Computed values

crystal, case, method, remark, N Bader charge (ground state) [e], "Bader charge on N in the core-hole state, including the charge of the hole [e]"
β-Si3N4(0001) surface with 6.0 NH2 and 6.0 NH groups per nm², "surface N atom (bonded to H and Si, and to Si of the adsorbate; 0.1 Å below the adsorbate-free surface's top heavy atom) beside the adsorbed product of the step N-H* + N-SiHCl2* → (N)2SiHCl* + HCl (earlier: SiHCl3 binds at N-H and loses Cl as HCl), coverage 0.67 per nm²", r2SCAN on r2SCAN+rVV10 geometries, the product may have lower forms, -1.99, -1.58